Calculated properties

h-BN (P63/mmc), B on N's site, at the measured lattice, charge -1, spin 1/2, about C3v symmetry, nucleus: B with 3 N at 1.45 Å, 2.87 Å from the atom with the most spin | HSE06 hybrid DFT (remark: in a test radical the isotropic part was over 25% off the all-electron value) | smallest-magnitude principal value of the ¹¹B hyperfine tensor: 0.04 MHz | intermediate-magnitude principal value of A(¹¹B): -2.48 MHz | ¹¹B principal hyperfine component A$_{zz}$ (largest in magnitude): -2.48 MHz | core-polarization contribution to the ¹¹B isotropic hyperfine coupling constant: 0.34 MHz